When Cs2LiAlH6 (space group P-3m1) is calculated with r2SCAN meta-GGA, the highest zone-centre vibration of the computed cell is 1486 cm⁻¹. When Cd4S3Se (space group #139) is calculated with mBEEF, the calculated smallest direct gap is 1.309 eV. When V2Cr2Mo (space group Amm2) is calculated with r2SCAN+rVV10, the density of states within about 0.4 eV of the Fermi level is 0.717 states/eV per atom and the energy of mixing from V2Cr3 and V2Mo3 in the I4/mmm structure is 37.11 meV/atom. When Nb6TaZn (space group #139) is calculated with r2SCAN meta-GGA, the volume is 17.7 Å³ per atom. When Sn6S2Se3Te (space group #10) is calculated with DFT (PBEsol), the shear modulus (Hill average) is 31.25 GPa, the Young's modulus (Hill average) is 79.00 GPa, the Poisson's ratio (Hill average) is 0.264, the longitudinal speed of sound in a polycrystal is 4.012 km/s, the transverse speed of sound in a polycrystal is 2.272 km/s and the elastic Debye temperature is 253.7 K. When SnGe (space group #166) (P = 0.5 GPa) is calculated with r2SCAN meta-GGA, the lattice constant a is 4.321 Å, the lattice constant c is 21.43 Å, the density is 5.504 g/cm³, the mean distance to the nearest neighbour is 2.618 Å, the shortest distance from Sn to its first shell of neighbours is 2.642 Å and the longest distance from Sn to its first shell of neighbours is 2.746 Å. When rhombohedral BiFeO3 (space group #161) (-1% (10-10) biaxial strain) is calculated with r2SCAN meta-GGA, the magnetic moment is 0.00 μB per atom. Experimentally, BiFeO3 (perovskite) has a saturation moment per atom of 0.01 μB (in a saturating field, 5 K, weak ferromagnetism of canted antiferromagnet, epitaxial film, SQUID magnetometry). When In2BiSb (space group P-4m2) is calculated with PET-OMAD-S (machine-learned potential), the bulk modulus is 36 GPa. When LiCdPTe4 (space group I-4) is calculated with DFT (PBEsol) (remark: without LO-TO splitting), the highest zone-center phonon is 353 cm⁻¹. When Al6As5N (space group P31m) is calculated with PET-OMat-S+D3(BJ) (machine-learned potential), the volume is 20.0 Å³ per atom. We ran HISS on BeZn4S5 (space group #119) (+2.4% (001) biaxial strain) and found that its calculated band gap is 4.26 eV. We ran N12 on MgCu2GeTe4 (space group #121) (remark: doubtful: the gap is so narrow that the bands may be inverted) and found that its hole mass (harmonic mean over directions) is 0.101 m_e. When Li3TlI4 (space group #65) is calculated with DFT (PBEsol), the electron effective mass is 0.32 electron masses. When BaMgNF (space group #129) is calculated with r2SCAN meta-GGA (remark: without LO-TO splitting), the highest zone-center phonon is 495 cm⁻¹. When LiNbO3-type ZnGeO3 (space group R3c) (+1.8% shear strain between [1-100] and [11-20]) is calculated with DFT (PBEsol), the static dielectric constant is 18.9. When Pb4SSe2Te (space group #10) is calculated with optB88-vdW, the volume is 31.1 Å³ per atom. We ran MACE-MPA-0 (machine-learned potential) on Sr4Sn2TeSe5 (space group C2/m) (remark: without LO-TO splitting) and found that its highest zone-center phonon is 180 cm⁻¹. We ran DFT-LDA on rutile SnO2 (space group P42/mnm) and found that its hole mass (harmonic mean over directions) is 1.341 m_e. We ran r2SCAN meta-GGA on wurtzite BN ([1-100], [11-20] shear strain component = +1.12%) and found that its mean distance to the nearest neighbour is 1.555 Å, its shortest distance from N to its first shell of neighbours is 1.555 Å and its longest distance from N to its first shell of neighbours is 1.576 Å. We ran DFT (PBEsol) on SrCu5 (space group #216) and found that its lowest optical phonon at the zone centre (negative if imaginary) is 66.04 cm⁻¹. When Rb2SeCl4IBr (space group #107) (+1.2% (110) biaxial strain) is calculated with r2SCAN meta-GGA, the mean electronic relative permittivity is 3.757 and the long-wavelength refractive index (mean over directions) is 1.938. We ran MACE-MPA-0 (machine-learned potential) on Tl2LiAgThO4 (space group #8) and found that its lowest optical phonon at the zone centre (negative if imaginary) is 34.11 cm⁻¹. We ran DFT (PBEsol) on CsYCdCl6 (space group #149) and found that its formation energy is -1.92 eV per atom. We ran DFT (PBEsol) on KTaF6 (space group #225) (constrained to the RbTaF6 lattice) and found that its lowest optical phonon at the zone centre (negative if imaginary) is 36.64 cm⁻¹, its mean electronic relative permittivity is 1.668, its long-wavelength refractive index (mean over directions) is 1.292 and its birefringence (extraordinary less ordinary index) is 0.000. When Al7NP6 (space group #119) is calculated with PET-OMAD-S (machine-learned potential), the elastic constant C44 is 58.96 GPa, the Poisson's ratio (Hill average) is 0.287, the Vickers hardness (empirical estimate) is 6.863 GPa, the longitudinal speed of sound in a polycrystal is 7.838 km/s, the transverse speed of sound in a polycrystal is 4.283 km/s and the elastic Debye temperature is 536.6 K. When Al5N2P3 (space group R3m) (-2.4% uniaxial strain along [11-20], other dimensions held) is calculated with HSE06 hybrid DFT, the calculated band gap is 0.40 eV. When Ti6SiAs (space group #200) is calculated with PET-MAD-S 1.6 (machine-learned potential), the bulk modulus is 114 GPa. When CoNiGe4 (space group #166) (P = 5 GPa) is calculated with r2SCAN meta-GGA, the volume is 14.4 Å³ per atom. When MoPt2-type VNi2 (-0.8% (010) biaxial strain) is calculated with r2SCAN meta-GGA, the longest distance from Ni to its first shell of neighbours is 2.522 Å and the strain normal to the (010) plane is 1.089 %. We ran r2SCAN meta-GGA on HfGeO4 (space group #141) and found that its static dielectric constant is 13.6. We ran DFT (PBEsol) on LiZnAs (space group P4/nmm) and found that its electron effective mass is 0.42 electron masses. When CdSnF6 (space group P312) (on the lattice of MgSnF6) is calculated with HSE06 hybrid DFT, the calculated smallest direct gap is 6.569 eV.